Computed values

Compound, Case, Method, Result
silicon, "Te-vacancy complex, charge -1, spin 1/2, about Cs symmetry, nucleus: Si with 4 Si at 2.36 to 2.41 Å, 2.41 Å from the atom with the most spin, mean of 2 alike", HSE06, N↑ − N↓ in the atom's Voronoi cell 0.056 electrons; PAW-sphere s spin population of the atom 0.005 electrons; PAW-sphere p spin population of the atom 0.015 electrons; d-orbital spin population in the atom's PAW sphere 0.003 electrons
4H-silicon carbide, "Si-on-C antisite defect, 4H polytype, charge +1, spin 1/2, on the quasi-cubic site of C, about C1 symmetry, nucleus: Si with 4 Si at 2.16 to 2.22 Å, part of the defect and with the most spin", PBEsol on HSE06 geometries, N↑ − N↓ in the atom's Voronoi cell 0.196 electrons
baddeleyite-type hafnium oxide, "O vacancy complexed with O-site C, charge -1, spin 1/2, on the O site with 4 Hf at a mean 2.20 Å and the O site with 3 Hf at a mean 2.08 Å, about C1 symmetry, nucleus: Hf with 5 O at 2.09 to 2.20 Å and 1 C at 2.11 Å, 4.1 Å from the atom with the most spin", DD-PBE0 on HSE06 geometries, N↑ − N↓ in the atom's Voronoi cell 0.150 electrons